| Crystal | Symmetry | System | Theory | Remark | [ρ(B) − ρ(0)]/ρ(0) (orbital, B ⊥ J, mean of three axes, Bλ = 100 T nm) [%] | [ρ(B) − ρ(0)]/ρ(0) (orbital, B ⊥ J, mean of three axes, Bλ = 1000 T nm) [%] | Longitudinal orbital magnetoresistance Δρ/ρ at Bℓ = 100 T nm, averaged over three axes [%] | Longitudinal orbital magnetoresistance Δρ/ρ at Bℓ = 1000 T nm, averaged over three axes [%] |
|---|---|---|---|---|---|---|---|---|
| Li2MgPb | Fm-3m | r2SCAN structure | PBEsol + Boltzmann transport with a constant mean free path | not checked against measurements | 1.4 | 40 | 0.94 | 14 |
| Pd₃Te₂ | Cmcm, orthorhombic | r2SCAN structure, axes a < c < b | HSE06 + Boltzmann transport with a constant mean free path | not checked against measurements | 2.8 | 62 | 1.6 | 26 |